Calculated properties

When a neutral Sc antisite on the Ag site in tetragonal ScPtAg [P4/nmm, no. 129] (24-site supercell, all Δμ = 0 relative to the elemental phases) is calculated with r2SCAN+SOC (remark: doubtful: it includes the strain energy of another functional's geometry), the defect formation energy is 0.36 eV.
We ran PET-OMAD-S (machine-learned potential) on a neutral Se interstitial in rhombohedral GeSb₂Se₄ [R3m, no. 160] (28-site supercell, all Δμ = 0 relative to the elemental phases) (remark: doubtful: it includes the strain energy of another functional's geometry) and found that its defect formation energy is 1.10 eV.
When the neutral Sn vacancy in monoclinic La₄SnSbSe₂ [P2/m, no. 10] (32-site supercell, all Δμ = 0 relative to the elemental phases) is calculated with MACE-MPA-0 (machine-learned potential), the defect formation energy is 2.16 eV.
We ran HSE06 on a neutral Te vacancy (site 1 of 3) in Mo2Re2S5Te3 [Pm] (48-atom cell, from the pure elements) (remark: doubtful: it includes the strain energy of another functional's geometry) and found that its defect formation energy is 0.36 eV.
When the neutral Ce vacancy in tetragonal CeAgAs₂ [P4/nmm, no. 129] (32-site supercell, all Δμ = 0 relative to the elemental phases) is calculated with PBEsol, the defect formation energy is 4.31 eV.
We ran PBEsol on the neutral P vacancy in tetragonal Ta₄CoP [I422, no. 97] (24-site supercell, all Δμ = 0 relative to the elemental phases) and found that its defect formation energy is 5.59 eV.
We ran SevenNet-l3i5 (machine-learned potential) on a neutral Pt antisite on the Ni site (site 4 of 4) in orthorhombic Mn₂PtNi₉ [Cmmm, no. 65] (24-site supercell, all Δμ = 0 relative to the elemental phases) and found that its defect formation energy is -0.07 eV.
We ran HSE06 on the neutral Te vacancy (site 3 of 6) in monoclinic ordered Sn₀.₁₂₅Ge₀.₈₇₅Te [Pm, no. 6] (32-site supercell, all Δμ = 0 relative to the elemental phases) (remark: doubtful: it includes the strain energy of another functional's geometry) and found that its defect formation energy is 2.13 eV.
We ran SevenNet-0+D3(BJ) (machine-learned potential) on a neutral Zr antisite on the Bi site (site 2 of 2) in rhombohedral CaBi₂ZrO₆ [R3, no. 146] (30-site supercell, all Δμ = 0 relative to the elemental phases) and found that its defect formation energy is -4.70 eV.
We ran PET-OMat-S (machine-learned potential) on a neutral Zr antisite on the Mn site in monoclinic Na₂MnZrSe₄ [P2/m, no. 10] (32-site supercell, all Δμ = 0 relative to the elemental phases) (remark: not the ground state) and found that its defect formation energy is -2.10 eV.
We ran N12 on the neutral In vacancy (site 3 of 3) in orthorhombic YSc₂In₃N₆ [Pmm2, no. 25] (24-site supercell, all Δμ = 0 relative to the elemental phases) (remark: doubtful) and found that its defect formation energy is 3.85 eV.
We ran r2SCAN+D4 on the neutral H interstitial in orthorhombic Ga₅AlAs₂Sb₄ [Pmm2, no. 25] (24-site supercell, all Δμ = 0 relative to the elemental phases) and found that its defect formation energy is 1.54 eV.